Computed values

We ran HSEsol on AgCuGa$_{2}$W$_{4}$ (Pm, monoclinic) (ε$_{biax}$ = +1.5% in the (001) plane) and found that its volume is 15.4 Å³ per atom.

When F$_{4}$Si (C2/c, monoclinic) is calculated with HSE06+BSE, the binding energy of the lowest direct exciton is 3.306 eV, the energy of the lowest bright exciton is 8.076 eV and the refractive index at 589 nm with excitons is 1.357.